First-principles data

When Hg4PbSe4Te (Imm2) is calculated with r²SCAN, the formation energy is -0.23 eV per atom.
We ran MACE-MPA-0 (machine-learned potential) on Co2LaNSi (No. 63) and found that its formation energy is -0.78 eV per atom.
We ran r²SCAN on F4SrZn (No. 63) and found that its formation energy is -3.37 eV per atom.
When AsPSb2Ta4 (No. 164) is calculated with HSE06, the formation energy is -0.24 eV per atom.
When Al6Co2Ir3Ni (No. 6) is calculated with LDA (remark: doubtful: it includes the strain energy of another functional's geometry), the formation energy is -0.83 eV per atom.
We ran HSE06 on Al2Cu2Hf2IrPt (No. 115) (remark: doubtful: it includes the strain energy of another functional's geometry) and found that its formation energy is -0.84 eV per atom.
When TaW5 (No. 12) is calculated with LDA, the formation energy is -0.07 eV per atom.
We ran PBEsol on KLiSn4I10 (I422) and found that its formation energy is -0.87 eV per atom.
We ran HSE06 on La4CoRh5Sn4 (Pm) (remark: doubtful: it includes the strain energy of another functional's geometry) and found that its formation energy is -0.70 eV per atom.
When Hg2O3Zn (No. 36) is calculated with PBEsol, the formation energy is -0.65 eV per atom.
When CFeGaZr2 (No. 123) is calculated with vdW-DF2 (remark: not the ground state), the formation energy is -0.41 eV per atom.
When C2N5Ti6Zr (No. 8) is calculated with PBEsol, the formation energy is -1.66 eV per atom.
When Cu3Pt2Rh2 (No. 12) is calculated with HSE06, the formation energy is -0.05 eV per atom.
We ran PBEsol on S2Sb2Te (No. 139) and found that its formation energy is -0.06 eV per atom.
We ran r²SCAN on TaW2Ti4V2 (C2/m) and found that its formation energy is 0.02 eV per atom.
When CuMn2Ni2Pd (No. 139) (ordered I4/mmm structure with 67% unlike-atom pairs) is calculated with PBEsol, the formation energy is 0.00 eV per atom.